Computed values

HSE12+SOC run on rhombohedral Li4SrBi2 (11-20) in R-3m, No. 166, slab thickness = 9.5 Å (remark: doubtful: it includes the strain energy of another functional's geometry) finished: surface energy σ = 0.59 J/m^2
GGA-PBEsol run on tetragonal BaAu2BiSb (100) in P4/nmm, No. 129, slab thickness = 7.4 Å finished: surface energy σ = 0.57 J/m^2
TM run on MnCu2Al Heusler alloy (110), slab thickness = 8.3 Å (remark: doubtful: it includes the strain energy of another functional's geometry) finished: surface energy σ = 2.00 J/m^2
GGA-PBEsol run on tetragonal CdZn2SSe2 (100) in I-4m2, No. 119, slab thickness = 4.0 Å finished: surface energy σ = 0.33 J/m^2
GGA-PBEsol run on orthorhombic LaPd2Au (001) in Pmma, No. 51, slab thickness = 13.7 Å finished: surface energy σ = 1.10 J/m^2
HSE06 hybrid DFT run on orthorhombic WSi2C3 (100) in Imm2, No. 44, slab thickness = 6.1 Å (remark: doubtful: it includes the strain energy of another functional's geometry) finished: surface energy σ = 2.02 J/m^2
HSE06 hybrid DFT run on tetragonal BeZn4S5 (100) in I-4m2, No. 119, slab thickness = 3.7 Å (remark: doubtful: it includes the strain energy of another functional's geometry) finished: surface energy σ = 0.37 J/m^2
HSE06 hybrid DFT run on tetragonal MoCu5 (110) in P4/mmm, No. 123, slab thickness = 7.2 Å (remark: doubtful: it includes the strain energy of another functional's geometry) finished: surface energy σ = 1.67 J/m^2